Computed values

According to DFT (PBE), AgInTe2 in R3m has a DOS near E_F (about ±0.2 eV) of 0.202 states/eV per atom and an average v_F of 3.286 10⁵ m/s.
According to MACE-MPA-0 (machine-learned potential), LaRhGe3 in I4mm ((110)-plane biaxial strain: -3%) has a cell volume per atom of 19.7 Å^3/atom.
At the PBE+D3(BJ) level, W2MoReS8 in P3m1 ((11-20)-plane biaxial strain: +1.6%) shows a cell volume per atom of 17.7 Å^3/atom.
According to DFT (r2SCAN), TiCu in P-6m2 (at 4.5 GPa) has a change in cell volume of -3.544 %.
According to PBE+D3(BJ), MoReSe4 in P-6m2 (at 3 GPa) has a DOS near E_F (about ±0.2 eV) of 0.495 states/eV per atom.
According to GFN1-xTB (tight binding), TiWS3Se in P3m1 has a cell volume per atom of 17.3 Å^3/atom.
At the DFT (PBEsol) level, WTiSe3Te in P3m1 shows a calculated bandgap of 0.00 eV.
At the rev-vdW-DF2 level, ordered W0.5Mo0.5Te2 in P-3m1 (+1.5% (0001) biaxial strain, out-of-plane dimension fixed) shows an average in-plane stress (tensile positive) of 2.232 GPa.
According to DFT (PBE), KLiNb2O6 in R3 has a lattice parameter along the a axis of 5.642 Å, a cell parameter along the c axis of 14.21 Å, a mass per unit volume of 4.168 g cm⁻³ and a mean nearest-neighbor separation of 1.984 Å.
At the DFT (LDA) level, GaAl2BAs4 in Pmm2 shows a ΔE_f of -0.20 eV atom⁻¹.
According to DFT (r2SCAN), 10H-SiC in P3m1 (under uniaxial strain of +1% in the [1-100] direction) has an avg. transverse strain ε_T of -0.131 %.
At the DFT (PBEsol) level, NbZr2O6 in P-3m1 shows a cell volume per atom of 10.6 Å^3/atom.